Computed values

4H-carborundum, H–C defect pair (H_i–C_Si), ground-state structure at each charge state q by DD-r²SCAN (remark: not checked against measurements) -> lowest diagonal component of the elastic dipole tensor in its principal axes, for charge state -1 and a Fermi level at the valence band edge (positive if it swells the crystal) -8.7 eV, middle of the three eigenvalues of the elastic dipole P, charge state q = -1, Fermi level pinned at the VBM, P > 0 for expansion -8.4 eV, highest principal component of the elastic dipole tensor, P_max (charge state -1, Fermi level at the valence band maximum, positive for expansion of the host) 13.0 eV
m-hafnium(IV) oxide, interstitial Hf, ground-state structure at each charge state q by DD-r²SCAN (remark: a doubtful state; not checked against measurements) -> lowest diagonal component of the elastic dipole tensor in its principal axes, for charge state +4 and a Fermi level at the valence band edge (positive if it swells the crystal) 14.8 eV, middle of the three eigenvalues of the elastic dipole P, charge state q = +4, Fermi level pinned at the VBM, P > 0 for expansion 29.2 eV, highest principal component of the elastic dipole tensor, P_max (charge state +4, Fermi level at the valence band maximum, positive for expansion of the host) 34.6 eV
theta-Al2O3 (C2/m), Mg on Al's site, in its lowest form at each charge by DD-r²SCAN (remark: the supercell may bias an open shell's anisotropy; not checked against measurements) -> lowest diagonal component of the elastic dipole tensor in its principal axes, for charge state +1 and a Fermi level at the valence band edge (positive if it swells the crystal) 5.6 eV, middle of the three eigenvalues of the elastic dipole P, charge state q = +1, Fermi level pinned at the VBM, P > 0 for expansion 11.9 eV, highest principal component of the elastic dipole tensor, P_max (charge state +1, Fermi level at the valence band maximum, positive for expansion of the host) 14.1 eV
elemental silicon-I, F–C defect pair (F_i–C_Si), ground-state structure at each charge state q by r2SCAN -> lowest diagonal component of the elastic dipole tensor in its principal axes, for charge state -1 and a Fermi level at the valence band edge (positive if it swells the crystal) -11.4 eV, middle of the three eigenvalues of the elastic dipole P, charge state q = -1, Fermi level pinned at the VBM, P > 0 for expansion -10.7 eV, highest principal component of the elastic dipole tensor, P_max (charge state -1, Fermi level at the valence band maximum, positive for expansion of the host) -10.2 eV
wurtzite aluminium nitride, Ti–Li defect pair (Ti_Al–Li_Al), ground-state structure at each charge state q by r2SCAN (remark: not checked against measurements) -> lowest diagonal component of the elastic dipole tensor in its principal axes, for charge state -2 and a Fermi level at the valence band edge (positive if it swells the crystal) -8.1 eV, middle of the three eigenvalues of the elastic dipole P, charge state q = -2, Fermi level pinned at the VBM, P > 0 for expansion 21.0 eV, highest principal component of the elastic dipole tensor, P_max (charge state -2, Fermi level at the valence band maximum, positive for expansion of the host) 21.3 eV